First-principles data

TaNb2MoS8 in Pmm2 by r2SCAN+D3(BJ) -> average DOS within approximately ±0.4 eV of the Fermi level 0.533 states/eV per atom